Q: What does rev-vdW-DF2 give for CH3CH(CH3)NCH2 adsorbed on Ni(111) (remark: this method missed its lab check)?
A: The adsorbate binding energy (negative = attractive) is -1.48 eV and the formation energy relative to CH₄(g), NH₃(g) and H₂(g) is 2.69 eV.